Calculated properties

Meep, on r2SCAN with the gap of HSE06 predicts that Y2CF2 (P-3m1) has an extinction ratio of the wire-grid polariser at a wavelength of 193 nm of 26.9 dB and a pass-axis transmittance of the wire grid at 193 nm of 31 %.

r2SCAN+rVV10, for the best-conducting or the mean polarisation gives Ca₄TlO₅ (I4/m) a threshold energy for interband transitions to give ε″ = 1 (most conductive or averaged polarisation) of 2.30 eV and a lowest plasmon resonance energy (max-conductivity or avg. polarization) of 1.63 eV.

r2SCAN gives PdMg₆(110) (Cmcm) a work function φ of 3.6 eV.

r2SCAN gives WBa₃N₃ (P6₃/m) a computed electronic band gap of 0.0 eV.